DFT results

| formula | symmetry | method | remark | formation enthalpy [eV per atom] |
|---|---|---|---|---|
| La₂Mn₂CGe₂ | No. 12 | HSE06 | doubtful: it includes the strain energy of another functional's geometry | 0.01 |
| Y₈GaSe₄S₃ | No. 166 | r²SCAN | - | -2.01 |